First-principles data

transition-state theory on rev-vdW-DF2//r²SCAN+rVV10 run on SiO2(101) (α-cristobalite, 4.9 single silanols/nm²), reaction In-O-H* + Zr(NMe2)4 → In-O-Zr(NMe2)3* + HNMe2 (next cycle's ligand exchange; following O-H* + InMe3 → O-InMe2* + CH4 and then O-InMe2* + H2O → O-InMe(OH)* + CH4 and then O-InMe(OH)* + H2O → O-In(OH)2* + CH4; the grafted In is bonded to one O and one OH of the surface), cell area 1.63 nm² (remark: r2SCAN+rVV10 missed its lab check on barriers; a barrierless path may exist; a lower path may exist; the products lie above the transition state; the starting surface has a lower form) finished: log10 of the rate constant (s⁻¹) for reaction from the adsorbed state at 100 °C = 6.9, log10 of the rate constant (s⁻¹) for reaction from the adsorbed state at 200 °C = 7.9, log10 of the rate constant (s⁻¹) for reaction from the adsorbed state at 300 °C = 8.5, log10 of the rate constant (s⁻¹) for reaction from the adsorbed state at 400 °C = 9.0